{"formula": "Al2TeSe", "sg": "R3m", "xc": "PBEsol", "calculated smallest direct gap [eV]": 1.181}